First-principles data

[GGA-PBEsol] Ti3Rh2Pd [P4/mmm, #123], (110)-oriented surface, film thickness 6.1 Å: DOS near EF (about ±0.2 eV) = 1.130 states/eV per atom
[r²SCAN] AgAl [Fd-3m, #227]: DOS near EF (about ±0.2 eV) = 0.278 states/eV per atom
[HSE06] HfZr2Rh2NiAl3 [Amm2, #38], (010)-oriented surface, film thickness 12.1 Å: DOS near EF (about ±0.2 eV) = 0.471 states/eV per atom
[r²SCAN] Pt3Cu [R-3m], (11-20) surface, 4.1 Å film: DOS near EF (about ±0.2 eV) = 1.877 states/eV per atom
[GGA-PBEsol] TiVFeCo [F-43m]: DOS near EF (about ±0.2 eV) = 0.956 states/eV per atom, average vF = 2.385 10⁵ m/s, near-EF spin polarization = 57.69 %, Voigt–Reuss–Hill shear modulus = 69.66 GPa, VRH Young's modulus = 188.7 GPa, single-crystal elastic constant C11 = 305.4 GPa
[MS0] MgIrGe [P-62m, #189] (remark: doubtful): DOS near EF (about ±0.2 eV) = 0.343 states/eV per atom
[r²SCAN] Ti3CrRu4 [P4/mmm], (110) surface, 8.6 Å film: DOS near EF (about ±0.2 eV) = 0.789 states/eV per atom, near-EF spin polarization = 16.56 %, maximum site-projected spin moment = 3.206 Bohr magnetons
[LDA] Nb4VSn2 [R-3m]: DOS near EF (about ±0.2 eV) = 0.767 states/eV per atom, near-EF spin polarization = 31.79 %, maximum site-projected spin moment = 0.988 Bohr magnetons
[vdW-DF2] TaRu2Fe [Fm-3m, #225], (110)-oriented surface, film thickness 6.5 Å: DOS near EF (about ±0.2 eV) = 1.095 states/eV per atom, near-EF spin polarization = -15.00 %, maximum site-projected spin moment = 2.990 Bohr magnetons
[r2SCAN+rVV10] Nb8Rh [I4/mmm], (110) surface, 13.7 Å film: DOS near EF (about ±0.2 eV) = 0.859 states/eV per atom
[HISS] Cr8Rh [I4/mmm]: DOS near EF (about ±0.2 eV) = 0.511 states/eV per atom
[rMS-RPBEl] MgZr2Ir3 [P4/mmm, #123]: DOS near EF (about ±0.2 eV) = 0.493 states/eV per atom